## Ba3ZrTi2O9 (space group Pmm2), +3.6% biaxial strain in the (001) plane
r2SCAN meta-GGA results
effective mass of electrons: 0.88 m₀

## MgZnO2 (space group C2/m), ε_[100] = -3.6%, uniaxial
DFT-LDA results
effective mass of electrons: 0.28 m₀

## TiSiC2 (space group P3m1), +2.4% biaxial strain in the (0001) plane, other dimensions held
DFT (PBE) results
remark: doubtful
effective mass of electrons: 0.32 m₀

## indium(III) oxide (space group P-3m1)
DFT (PBE) results
effective mass of electrons: 0.11 m₀
experiment: In2O3 (Ia-3): electron mass = 0.3 m_e (density-of-states)

## hexagonal diamond (carbon), biaxial ε_∥ = +1%, (0001) plane
DFT-LDA results
effective mass of electrons: 0.38 m₀
experiment: unstrained C (diamond, Fd-3m): electron mass = 0.386 m_e (single crystal, conductivity, time-resolved cyclotron resonance)

## Sc3Ga3WO12 (space group R3)
DFT-LDA results
remark: doubtful
effective mass of electrons: 2.90 m₀

## ZrSnS2Se2 (space group P3m1)
r2SCAN meta-GGA results
effective mass of electrons: 0.46 m₀

## Ca2H3PO6 (space group P-62m), +3.6% [0001] uniaxial strain, lateral dimensions fixed
r2SCAN meta-GGA results
effective mass of electrons: 0.60 m₀

## PbSrTi2O6 (space group P4mm)
DFT (PBE) results
remark: doubtful
effective mass of electrons: 0.71 m₀

## HZO (space group Pc), biaxial ε_∥ = +1.6%, (001) plane
SCAN results
effective mass of electrons: 2.35 m₀

## Li2TaNbO6 (space group R3), +2% [0001] uniaxial strain, lateral dimensions fixed
DFT (PBEsol) results
effective mass of electrons: 1.23 m₀

## AuBiF4 (space group Cmmm)
RPBE results
remark: doubtful: it relaxed to a cell whose proportions differ from the given one's by over 8%
effective mass of electrons: 0.67 m₀

## scheelite-type silver pertechnetate
DFT (PBEsol) results
effective mass of electrons: 1.05 m₀

## Ta3SbO10 (space group Pm), +1.6% uniaxial strain along [100], other dimensions held
DFT (PBEsol) results
remark: doubtful
effective mass of electrons: 1.31 m₀

## In2GaAlO6 (space group R3)
revTPSS results
effective mass of electrons: 0.22 m₀

## K3Na3Cu6As4 (space group Cm), biaxial ε_∥ = -1.5%, (001) plane
PBE+D3 results
remark: doubtful
effective mass of electrons: 0.29 m₀